Simulation summary

## a-AlSiON (26.1 at.% Al, 14.1 at.% Si, 44.9 at.% O and 15 at.% N)
r²SCAN+rVV10 results
remark: a learned potential made the glass
300 K min. thermal conductivity (Cahill-Pohl): 1.4 W m-1 K-1
high-temperature minimum thermal conductivity (Cahill model): 1.9 W m-1 K-1
longitudinal speed of sound: 8.15 km s⁻¹
transverse sound velocity: 4.54 km s⁻¹

## amorphous aluminum silicon hafnium oxide (Si/(Al+Si+Hf) = 0.35, Hf/(Al+Si+Hf) = 0.13)
r²SCAN+rVV10 results
remark: a learned potential made the glass
300 K min. thermal conductivity (Cahill-Pohl): 1.1 W m-1 K-1
high-temperature minimum thermal conductivity (Cahill model): 1.3 W m-1 K-1
longitudinal speed of sound: 6.09 km s⁻¹
transverse sound velocity: 3.39 km s⁻¹

## a-As-S-Se (40 at.% S and 17 at.% Se, balance As)
r²SCAN+rVV10 results
remark: a learned potential made the glass; its conductivities tend to be high
300 K min. thermal conductivity (Cahill-Pohl): 0.30 W m-1 K-1
high-temperature minimum thermal conductivity (Cahill model): 0.31 W m-1 K-1
longitudinal speed of sound: 2.43 km s⁻¹
transverse sound velocity: 1.26 km s⁻¹

## amorphous Sn63Ga27Zn10 oxide
r²SCAN+rVV10 results
remark: a learned potential made the glass
300 K min. thermal conductivity (Cahill-Pohl): 0.99 W m-1 K-1
high-temperature minimum thermal conductivity (Cahill model): 1.1 W m-1 K-1
longitudinal speed of sound: 5.31 km s⁻¹
transverse sound velocity: 2.75 km s⁻¹